Computed values

polar orthorhombic (Pca21) Hf$_{0.5}$Zr$_{0.5}$O$_2$ with Sc on 6.25% of the cation sites and P on 6.25% of the cation sites, stress-free, one quasi-random Hf14Zr14Sc2P2O64 cell
functional: r2SCAN+rVV10
remark: not checked against measurements; uncertain, as one strain is very soft
Hill bulk modulus: 199 GPa
Hill shear modulus: 93 GPa

Pca2_1 ZrO$_2$:(Y,Si) with 12.5% Y and 6.25% Si on the cation sublattice and 3.12% charge-compensating V_O on the O sublattice, stress-free, one quasi-random Zr26Y4Si2O62 cell
functional: LDA
remark: not checked against measurements; the polar phase is strongly distorted
Hill bulk modulus: 196 GPa
Hill shear modulus: 79 GPa

tetragonal (P42/nmc) Hf$_{0.75}$Zr$_{0.25}$O$_2$ doped with 3.12 at.% Ge (cation basis), stress-free, one quasi-random Hf23Zr8GeO64 cell
functional: r2SCAN+rVV10
remark: not checked against measurements
Hill bulk modulus: 198 GPa
Hill shear modulus: 58 GPa

polar orthorhombic (Pca21) ZrO2 with Ga on 3.12% of the cation sites and V on 3.12% of the cation sites, stress-free, one quasi-random Zr30GaVO64 cell
functional: r2SCAN
remark: not checked against measurements
Hill bulk modulus: 183 GPa
Hill shear modulus: 91 GPa

t-phase HfO$_2$ (P42/nmc) with 12.5 cation % Y filled layer by layer into adjacent cation planes stacked along [010] of the polar phase and compensating vacancies at 3.12% of the O positions, stress-free, Hf28Y4O62 cell
functional: r2SCAN+rVV10
remark: not checked against measurements; the tetragonal cell is distorted, and is tetragonal only on average
Hill bulk modulus: 219 GPa
Hill shear modulus: 87 GPa

polar orthorhombic (Pca21) HfO$_2$ with Sr on 6.25% of the cation sites and Ta on 12.5% of the cation sites, stress-free, one quasi-random Hf26Ta4Sr2O64 cell
functional: LDA
remark: not checked against measurements
Hill bulk modulus: 225 GPa
Hill shear modulus: 107 GPa

polar orthorhombic (Pca21) Hf0.5Zr0.5O2 with La on 9.38% of the cation sites and V on 9.38% of the cation sites, stress-free, one quasi-random Hf13Zr13La3V3O64 cell
functional: LDA
remark: not checked against measurements; uncertain, as one strain is very soft
Hill bulk modulus: 153 GPa
Hill shear modulus: 74 GPa

polar orthorhombic (Pca21) Hf$_{0.5}$Zr$_{0.5}$O$_2$ with La on 12.5% of the cation sites and Mo on 6.25% of the cation sites, stress-free, one quasi-random Hf13Zr13La4Mo2O64 cell
functional: LDA
remark: not checked against measurements; uncertain, as one strain is very soft
Hill bulk modulus: 189 GPa
Hill shear modulus: 80 GPa